## Sr₄Cd₃Si₅ (P6₃/mmc, no. 194)
r²SCAN results
shear modulus: 34 GPa
Young's modulus: 84 GPa